| formula | case | theory | remark | result |
|---|---|---|---|---|
| a-InZnO (In:Zn = 1:3) | O atom (bonded to 1 In and 3 Zn; 2.77 Å from the defect) at an O vacancy holding two H (charge +2; as one H on metal and a hydroxyl; the missing O was bonded to 4 Zn; nearest metals Zn at 1.9 Å, Zn at 1.9 Å, Zn at 2.1 Å, Zn at 3.2 Å and Zn at 3.4 Å) | r²SCAN | not checked against measurements; a learned potential made the glass; without the cell's charged background, about 0.2 eV higher per unit of positive charge; with the core hole its sign may differ | initial-state O 1s core-level shift (CLS) from the mean O binding energy in the defect-free film 0.26 eV; O 1s binding energy shift without final-state effects, relative to the same atom in the absence of the defect 0.26 eV |
| amorphous Ga-Zn oxide (Ga:Zn = 2:1) | O atom (bonded to 2 Ga and 1 Zn; 3.07 Å from the defect) at an O vacancy holding one H (charge -1; as H on metal; the missing O was bonded to 3 Ga; nearest metals Ga at 1.6 Å, Ga at 1.7 Å, Ga at 2.2 Å, Zn at 3.3 Å and Ga at 3.5 Å) | r²SCAN | not checked against measurements; a learned potential made the glass; metals trap two of the electrons; without the cell's charged background, about 0.2 eV higher per unit of positive charge; with the core hole its sign may differ | initial-state O 1s core-level shift (CLS) from the mean O binding energy in the defect-free film -0.01 eV; O 1s binding energy shift without final-state effects, relative to the same atom in the absence of the defect -0.32 eV |
| amorphous indium gallium zinc oxide with an atomic ratio of In:Ga:Zn = 3:1:2 | O atom (bonded to 3 In and 1 Zn; 3.24 Å from the defect) at an O vacancy with one H 2.0 Å away (charge -1; as H on metal; the missing O was bonded to 3 In; the metals nearest to the vacant site are In at 1.7 Å, In at 1.7 Å, In at 2.2 Å, Ga at 3.6 Å and Ga at 3.6 Å) | r²SCAN | not checked against measurements; a learned potential made the glass; metals trap two of the electrons, and in HSE06 such forms are almost never as stable as charge +1; without the cell's charged background, about 0.2 eV higher per unit of positive charge; with the core hole its sign may differ | initial-state O 1s core-level shift (CLS) from the mean O binding energy in the defect-free film -0.13 eV; O 1s binding energy shift without final-state effects, relative to the same atom in the absence of the defect -0.04 eV |
| a-InGaO (In:Ga = 1:5) | O atom (bonded to 2 In and 1 Ga; 3.04 Å from the defect) at an O vacancy (charge 0; the missing O was bonded to 3 Ga; nearest metals Ga at 1.4 Å, Ga at 1.8 Å, Ga at 2.2 Å, Ga at 3.4 Å and Ga at 3.4 Å) | r²SCAN | not checked against measurements; a learned potential made the glass; with the core hole its sign may differ | initial-state O 1s core-level shift (CLS) from the mean O binding energy in the defect-free film -0.20 eV; O 1s binding energy shift without final-state effects, relative to the same atom in the absence of the defect 0.23 eV |
| amorphous indium gallium zinc oxide with an atomic ratio of In:Ga:Zn = 1:4:1 | O atom (bonded to 3 Ga; 2.22 Å from the defect) at an O vacancy holding two H (charge +2; as one H on metal and a hydroxyl; the missing O was bonded to 1 In, 1 Ga and 1 Zn; nearest metals Ga at 2.0 Å, In at 2.2 Å, Zn at 2.2 Å, Ga at 3.2 Å and Ga at 3.8 Å) | r²SCAN | not checked against measurements; a learned potential made the glass; without the cell's charged background, about 0.2 eV higher per unit of positive charge; with the core hole its sign may differ | initial-state O 1s core-level shift (CLS) from the mean O binding energy in the defect-free film -0.03 eV; O 1s binding energy shift without final-state effects, relative to the same atom in the absence of the defect 0.72 eV |
| amorphous Ga-Zn oxide (Ga:Zn = 1:2) | O atom (bonded to 1 Ga and 2 Zn; 3.65 Å from the defect) at an O vacancy holding one H (charge +1; as H on metal; the missing O was bonded to 1 Ga and 2 Zn; nearest metals Ga at 1.8 Å, Zn at 1.9 Å, Zn at 2.6 Å, Zn at 3.4 Å and Ga at 3.4 Å) | r²SCAN | not checked against measurements; a learned potential made the glass; without the cell's charged background, about 0.2 eV higher per unit of positive charge; with the core hole its sign may differ | initial-state O 1s core-level shift (CLS) from the mean O binding energy in the defect-free film 0.20 eV; O 1s binding energy shift without final-state effects, relative to the same atom in the absence of the defect 0.07 eV |
| a-InZnO (In:Zn = 1:5) | O atom (bonded to 1 In and 2 Zn; to 2 In and 2 Zn without the defect; 2.34 Å from the defect) at an O vacancy (charge +2; the missing O was bonded to 1 In and 2 Zn; nearest metals In at 2.1 Å, Zn at 2.3 Å, Zn at 2.4 Å, Zn at 3.1 Å and Zn at 3.1 Å) | r²SCAN | not checked against measurements; a learned potential made the glass; without the cell's charged background, about 0.2 eV higher per unit of positive charge; with the core hole its sign may differ | initial-state O 1s core-level shift (CLS) from the mean O binding energy in the defect-free film -0.38 eV; O 1s binding energy shift without final-state effects, relative to the same atom in the absence of the defect 0.03 eV |
| a-GaZnO (Ga:Zn = 1:5) | O atom (neighbours Zn at 1.95 Å (which has 3 O), Zn at 1.97 Å (4 O), Zn at 2.02 Å (4 O), Zn at 2.02 Å (4 O); 2.99 Å from the defect) at an O vacancy (charge 0; the missing O was bonded to 2 Ga and 1 Zn; nearest metals Ga at 1.5 Å, Ga at 1.5 Å, Zn at 2.1 Å, Zn at 3.0 Å and Zn at 3.4 Å) | r²SCAN | not checked against measurements; a learned potential made the glass; with the core hole its sign may differ | initial-state O 1s core-level shift (CLS) from the mean O binding energy in the defect-free film 0.34 eV; O 1s binding energy shift without final-state effects, relative to the same atom in the absence of the defect 0.19 eV |
| a-InZnO (In:Zn = 2:1) | O atom (neighbours Zn at 1.92 Å (which has 4 O), Zn at 1.93 Å (4 O), Zn at 1.95 Å (4 O), Zn at 1.99 Å (4 O)), quenched, defect-free, sample ID 3 | r²SCAN | not checked against measurements; a learned potential made the glass | initial-state O 1s core-level shift (CLS) from the mean O binding energy in the defect-free film 0.42 eV |
| amorphous indium gallium zinc oxide with an atomic ratio of In:Ga:Zn = 3:2:1 | O atom (bonded to 3 Ga; 1.75 Å from the defect) at interstitial H (charge +1; as a hydroxyl; nearest metals Ga at 2.4 Å, In at 2.6 Å, Ga at 2.7 Å, Ga at 3.1 Å and Ga at 3.2 Å) | r²SCAN | not checked against measurements; a learned potential made the glass; includes a lasting rearrangement of the glass; without the cell's charged background, about 0.2 eV higher per unit of positive charge; with the core hole its sign may differ | initial-state O 1s core-level shift (CLS) from the mean O binding energy in the defect-free film 0.69 eV; O 1s binding energy shift without final-state effects, relative to the same atom in the absence of the defect 0.26 eV |
| amorphous indium gallium zinc oxide with an atomic ratio of In:Ga:Zn = 2:3:1 | O atom (bonded to 1 In, 1 Ga and 1 Zn; 3.62 Å from the defect) at an O vacancy holding two H (charge +2; as one H on metal and a hydroxyl; the missing O was bonded to 2 In and 1 Ga; nearest metals Ga at 1.8 Å, In at 2.1 Å, In at 2.5 Å, Ga at 2.9 Å and Zn at 3.1 Å) | r²SCAN | not checked against measurements; a learned potential made the glass; without the cell's charged background, about 0.2 eV higher per unit of positive charge; with the core hole its sign may differ | initial-state O 1s core-level shift (CLS) from the mean O binding energy in the defect-free film -0.26 eV; O 1s binding energy shift without final-state effects, relative to the same atom in the absence of the defect 0.02 eV |
| a-InZnO (In:Zn = 1:1) | O atom (neighbours Zn at 1.99 Å (which has 4 O), Zn at 1.99 Å (4 O), In at 2.16 Å (5 O), In at 2.17 Å (6 O)), quenched, defect-free, sample ID 6 | r²SCAN | not checked against measurements; a learned potential made the glass | initial-state O 1s core-level shift (CLS) from the mean O binding energy in the defect-free film -0.18 eV |
| amorphous indium gallium zinc oxide with an atomic ratio of In:Ga:Zn = 1:3:6 | O atom (bonded to 1 Ga and 3 Zn; 3.50 Å from the defect) at interstitial H (charge +1; as a hydroxyl; nearest metals Zn at 2.5 Å, Ga at 2.7 Å, In at 2.8 Å, Zn at 3.0 Å and Zn at 3.1 Å) | r²SCAN | not checked against measurements; a learned potential made the glass; without the cell's charged background, about 0.2 eV higher per unit of positive charge; with the core hole its sign may differ | initial-state O 1s core-level shift (CLS) from the mean O binding energy in the defect-free film -0.02 eV; O 1s binding energy shift without final-state effects, relative to the same atom in the absence of the defect 0.05 eV |
| a-Ga2O3 | O atom (bonded to 3 Ga; 2.89 Å from the defect) at an O vacancy (charge +2; the missing O was bonded to 3 Ga; nearest metals Ga at 2.3 Å, Ga at 2.3 Å, Ga at 2.5 Å, Ga at 3.1 Å and Ga at 3.1 Å) | r²SCAN | not checked against measurements; a learned potential made the glass; without the cell's charged background, about 0.2 eV higher per unit of positive charge; with the core hole its sign may differ | initial-state O 1s core-level shift (CLS) from the mean O binding energy in the defect-free film 0.85 eV; O 1s binding energy shift without final-state effects, relative to the same atom in the absence of the defect 0.62 eV |
| amorphous indium gallium zinc oxide with an atomic ratio of In:Ga:Zn = 1:3:2 | O atom (bonded to 3 Ga; 2.09 Å from the defect) at an O vacancy with one H 3.9 Å away (charge -1; as H on metal; the missing O was bonded to 1 Ga and 3 Zn; the metals nearest to the vacant site are Ga at 1.6 Å, Zn at 1.6 Å, Ga at 2.0 Å, Ga at 3.2 Å and Ga at 3.3 Å) | r²SCAN | not checked against measurements; a learned potential made the glass; it may ionize in a larger cell; metals trap two of the electrons, and in HSE06 such forms are almost never as stable as charge +1; without the cell's charged background, about 0.2 eV higher per unit of positive charge; with the core hole its sign may differ | initial-state O 1s core-level shift (CLS) from the mean O binding energy in the defect-free film 0.35 eV; O 1s binding energy shift without final-state effects, relative to the same atom in the absence of the defect -0.07 eV |
| a-InGaO (In:Ga = 2:1) | O atom (bonded to 2 In and 2 Ga; 2.64 Å from the defect) at an O vacancy holding one H (charge +1; as H on metal; the missing O was bonded to 2 In and 2 Ga; nearest metals Ga at 2.0 Å, In at 2.0 Å, In at 2.2 Å, Ga at 2.5 Å and Ga at 3.7 Å) | r²SCAN | not checked against measurements; a learned potential made the glass; without the cell's charged background, about 0.2 eV higher per unit of positive charge; with the core hole its sign may differ | initial-state O 1s core-level shift (CLS) from the mean O binding energy in the defect-free film 0.23 eV; O 1s binding energy shift without final-state effects, relative to the same atom in the absence of the defect 0.30 eV |
| amorphous In-Ga-Zn oxide (In:Ga:Zn = 10:1:1) | O atom (bonded to 4 In; 3.48 Å from the defect) at interstitial H (charge -1; as a hydroxyl; nearest metals In at 2.6 Å, In at 2.6 Å, In at 2.7 Å, In at 2.8 Å and In at 3.1 Å) | r²SCAN | not checked against measurements; a learned potential made the glass; it may ionize in a larger cell; metals trap two of the electrons, and in HSE06 such forms are almost never as stable as charge +1; without the cell's charged background, about 0.2 eV higher per unit of positive charge; with the core hole its sign may differ | initial-state O 1s core-level shift (CLS) from the mean O binding energy in the defect-free film 0.42 eV; O 1s binding energy shift without final-state effects, relative to the same atom in the absence of the defect -0.02 eV |
| amorphous Ga-Zn oxide (Ga:Zn = 5:1) | O atom (bonded to 3 Ga and 1 Zn; to 2 Ga and 1 Zn without the defect; 2.74 Å from the defect) at an O vacancy holding one H (charge +1; as H on metal; the missing O was bonded to 3 Ga; nearest metals Ga at 1.6 Å, Ga at 1.9 Å, Ga at 3.0 Å, Ga at 3.2 Å and Ga at 3.6 Å) | r²SCAN | not checked against measurements; a learned potential made the glass; includes a lasting rearrangement of the glass; without the cell's charged background, about 0.2 eV higher per unit of positive charge; with the core hole its sign may differ | initial-state O 1s core-level shift (CLS) from the mean O binding energy in the defect-free film 0.65 eV; O 1s binding energy shift without final-state effects, relative to the same atom in the absence of the defect 1.19 eV |
| a-InZnO (In:Zn = 1:2) | O atom (bonded to 1 In and 3 Zn; 3.82 Å from the defect) at an O vacancy (charge +2; the missing O was bonded to 2 In and 2 Zn; nearest metals Zn at 2.2 Å, Zn at 2.7 Å, In at 2.8 Å, In at 3.0 Å and Zn at 3.1 Å) | r²SCAN | not checked against measurements; a learned potential made the glass; without the cell's charged background, about 0.2 eV higher per unit of positive charge; with the core hole its sign may differ | initial-state O 1s core-level shift (CLS) from the mean O binding energy in the defect-free film 0.32 eV; O 1s binding energy shift without final-state effects, relative to the same atom in the absence of the defect 0.06 eV |
| amorphous indium gallium zinc oxide with an atomic ratio of In:Ga:Zn = 3:1:1 | O atom (bonded to 4 In; to 3 In without the defect; 3.55 Å from the defect) at interstitial H (charge -1; as a hydroxyl; nearest metals Zn at 2.5 Å, In at 2.6 Å, In at 2.6 Å, Ga at 2.6 Å and In at 2.9 Å) | r²SCAN | not checked against measurements; a learned potential made the glass; metals trap two of the electrons, and in HSE06 such forms are almost never as stable as charge +1; includes a lasting rearrangement of the glass; without the cell's charged background, about 0.2 eV higher per unit of positive charge; with the core hole its sign may differ | initial-state O 1s core-level shift (CLS) from the mean O binding energy in the defect-free film -0.06 eV; O 1s binding energy shift without final-state effects, relative to the same atom in the absence of the defect 0.08 eV |
| melt-quenched amorphous InGaZnO4 (quench rate 3 K/ps) | O atom (bonded to 2 In and 2 Zn; to 3 In and 1 Zn without the defect; 2.64 Å from the defect) at interstitial H (charge +1; as a hydroxyl; nearest metals Ga at 2.4 Å, Zn at 2.5 Å, In at 2.9 Å, Zn at 3.0 Å and Ga at 3.3 Å) | r²SCAN | not checked against measurements; a learned potential made the glass; without the cell's charged background, about 0.2 eV higher per unit of positive charge; with the core hole its sign may differ | initial-state O 1s core-level shift (CLS) from the mean O binding energy in the defect-free film -0.55 eV; O 1s binding energy shift without final-state effects, relative to the same atom in the absence of the defect 0.07 eV |
| a-InGaO (In:Ga = 1:1) | O atom (bonded to 3 In and 1 Ga; 3.21 Å from the defect) at an O vacancy holding one H (charge +1; as H on metal; the missing O was bonded to 3 Ga; nearest metals Ga at 1.7 Å, Ga at 2.0 Å, Ga at 2.3 Å, Ga at 3.3 Å and In at 3.5 Å) | r²SCAN | not checked against measurements; a learned potential made the glass; without the cell's charged background, about 0.2 eV higher per unit of positive charge; with the core hole its sign may differ | initial-state O 1s core-level shift (CLS) from the mean O binding energy in the defect-free film 0.65 eV; O 1s binding energy shift without final-state effects, relative to the same atom in the absence of the defect 0.02 eV |
| amorphous In-Ga-Zn oxide (In:Ga:Zn = 1:2:1) | O atom (bonded to 1 In and 2 Ga; 2.70 Å from the defect) at an O vacancy holding two H (charge 0; as two H on metals; the missing O was bonded to 2 Ga and 1 Zn; nearest metals Zn at 1.7 Å, Ga at 1.9 Å, Ga at 2.1 Å, Ga at 3.1 Å and Zn at 3.3 Å) | r²SCAN | not checked against measurements; a learned potential made the glass; with the core hole its sign may differ | initial-state O 1s core-level shift (CLS) from the mean O binding energy in the defect-free film 0.07 eV; O 1s binding energy shift without final-state effects, relative to the same atom in the absence of the defect -0.09 eV |
| a-GaZnO (Ga:Zn = 1:1) | O atom (bonded to 4 Zn; 2.67 Å from the defect) at interstitial H (charge -1; as H on metal; nearest metals Ga at 1.5 Å, Zn at 2.1 Å, Ga at 2.7 Å, Zn at 2.9 Å and Ga at 3.1 Å) | r²SCAN | not checked against measurements; a learned potential made the glass; usually not the lowest form at this charge; without the cell's charged background, about 0.2 eV higher per unit of positive charge; with the core hole its sign may differ | initial-state O 1s core-level shift (CLS) from the mean O binding energy in the defect-free film -0.17 eV; O 1s binding energy shift without final-state effects, relative to the same atom in the absence of the defect 0.12 eV |